According to r2SCAN, Y$_2$Au$_2$Hg$_3$ (C2/m) has a calculated energy band gap of 0.0 eV.

At the TM level, a (11$\bar{2}$0) slab of SrNiCu$_2$ (R$\bar{3}$m) (6.2 Å thick film) shows a calculated energy band gap of 0.0 eV.

At the PBEsol level, the (010) surface of In3GaPAs3 (Cm) (10.5 Å film) shows a calculated energy band gap of 0.8 eV.

According to HSE06, the (10-11) surface of Ir4Rh (R-3m) (4.7 Å film) has a calculated energy band gap of 0.0 eV.

According to PBEsol, a (110) slab of TaRuFeAl (F$\bar{4}$3m) (8.5 Å thick film) has a calculated energy band gap of 0.0 eV.

At the SOGGA level, DyRuAsO (P4/nmm) shows a calculated energy band gap of 0.0 eV.

According to HISS, a (001) slab of ReCr$_2$O$_6$ (P4$_2$/mnm) (9.0 Å thick film) has a calculated energy band gap of 1.4 eV.

At the HSE06 level, V4Mo5 (C2/m) shows a calculated energy band gap of 0.0 eV.

At the PBEsol level, a (11$\bar{2}$0) slab of NaBeP (P6$_3$/mmc) (9.2 Å thick film) shows a calculated energy band gap of 1.7 eV.

At the HSE06 level, a (100) slab of Ca$_2$AgCu$_2$ (C2/c) (14.2 Å thick film) shows a calculated energy band gap of 0.0 eV.

At the HISS level, Ni$_2$Co$_8$Pt (C2/m) shows a calculated energy band gap of 0.0 eV.

According to r2SCAN, the (11-20) surface of Ir2Cu3Al3 (P3m1) (8.3 Å film) has a calculated energy band gap of 0.0 eV.